Eu₃F₅H in Imm2, No. 44 by DFT-r2SCAN => net magnetic moment 2.3 μB/atom
Pd₆PtTlZn₂ in Cmmm, No. 65 by DFT-r2SCAN => net magnetic moment 0.0 μB/atom
AlKO₄Pb in I-4, No. 82 by DFT-PBE => net magnetic moment 0.0 μB/atom
BiBO3 in P21/c by r²SCAN+rVV10 => net magnetic moment 0.0 μB/atom
Ta4MoC5 in I4/m by DFT-r2SCAN => net magnetic moment 0.0 μB/atom
Mn₄O₅Zn in I-4, No. 82 by r²SCAN+U => net magnetic moment 0.0 μB/atom
CoMnTeO6 in P-421m by r²SCAN+U (remark: the magnetic order is undecided) => net magnetic moment 0.3 μB/atom
AlOs₃Y₂ in R-3m, No. 166 by DFT-r2SCAN => net magnetic moment 0.2 μB/atom
HMn₂O₄ in Cc, No. 9 by r²SCAN+U => net magnetic moment 1.0 μB/atom
Cl₆K₂MnTi in Pmc2₁, No. 26 by r²SCAN+U => net magnetic moment 0.0 μB/atom
Cs₂F₆YbZn in Fm-3m, No. 225 by r²SCAN+rVV10 => net magnetic moment 0.0 μB/atom
F₆FeKMo in Cm, No. 8 by r²SCAN+U => net magnetic moment 0.0 μB/atom
K2CuSb in Cmcm by DFT-r2SCAN => net magnetic moment 0.0 μB/atom
F₆Hg₃Se₂Ta in P-3m1, No. 164 by r²SCAN+rVV10 => net magnetic moment 0.0 μB/atom
Co₄HfSi₂ in P4₂/mnm, No. 136 by DFT-r2SCAN => net magnetic moment 0.8 μB/atom
LaNaSe₄ in P4/nbm, No. 125 by r²SCAN+rVV10 => net magnetic moment 0.0 μB/atom